Simulation summary

Compound, Case, Functional, Remark, Result
"In_Si substitutional defect at the Si(110)-SiO₂ interface, abrupt-interface model", 1.59×10¹⁴ per cm², r²SCAN, energies inside the insulator are largely the cost of charging the slab; an idealized interface; this method failed its lab check, energy of an interstitial in bulk SiO₂ relative to the main interface site 1.03 eV
Fm3̄m ZrN(100) deposited on R3m Ga₃PO₇(112̄0), -, r2SCAN+rVV10, -, minimum distance across the interface d_min 2.06 angstrom; interfacial dipole -2.96 eV